With r²SCAN, we obtain for HfB2 (P6/mmm) (on the lattice of TiB2) (remark: doubtful) a Drude plasma energy (along c) of 4.754 eV.